Simulation summary

Within DFT-PBEsol, Fe6Ge3LuSi3 (P-6m2) (in the ferromagnetic phase) is found to have a net magnetization of 0.51 μB per atom.